DFT results

* Pb₂SnZnSe₄ (lead tin zinc selenide) [Pm]: DFT (r2SCAN) (remark: without LO-TO splitting) top zone-centre optical mode 208 cm⁻¹
* LaSi₂TaO₈ [I4̄m2]: DFT (r2SCAN) (remark: without LO-TO splitting) top zone-centre optical mode 1053 cm⁻¹
* LaCO₃F [P6̄2m], +2.4% shear strain between [0001] and [11-20]: DFT (r2SCAN) (remark: without LO-TO splitting) top zone-centre optical mode 1467 cm⁻¹
* Mg-Ti-Rh-In compound MgTiRhIn [F4̄3m]: PET-OMAD-S (machine-learned potential) (remark: without LO-TO splitting) top zone-centre optical mode 309 cm⁻¹
* InGa₂NAs₂ [Imm2], +3.38% shear strain between [100] and [001]: DFT (r2SCAN) (remark: without LO-TO splitting) top zone-centre optical mode 444 cm⁻¹
* InGaSbAs [P3m1]: MACE-MPA-0 (machine-learned potential) (remark: without LO-TO splitting) top zone-centre optical mode 223 cm⁻¹
* Ag2CdSiSe4 [I-42m], +0.5% uniaxial strain along [001]: SevenNet-l3i5+D3(BJ) (machine-learned potential) (remark: without LO-TO splitting) top zone-centre optical mode 409 cm⁻¹
* Sr-Pt-Cu compound Sr₂PtCu₃ [R3̄m]: DFT (PBEsol) (remark: without LO-TO splitting) top zone-centre optical mode 177 cm⁻¹
* CdHg₃S₄ (cadmium mercury sulfide) [P4̄3m]: DFT (r2SCAN) (remark: without LO-TO splitting) top zone-centre optical mode 279 cm⁻¹
* Bi₃InS₆ (bismuth indium sulfide) [R3m], +4.5% biaxial strain in the (0001) plane: rVV10 (remark: without LO-TO splitting) top zone-centre optical mode 231 cm⁻¹
* CdSbO2F [P21/m], +1% biaxial strain in the (100) plane: rVV10 (remark: without LO-TO splitting) top zone-centre optical mode 609 cm⁻¹
* AgAlS₂ (silver aluminum sulfide) [Pna2₁]: DFT (r2SCAN) (remark: without LO-TO splitting) top zone-centre optical mode 462 cm⁻¹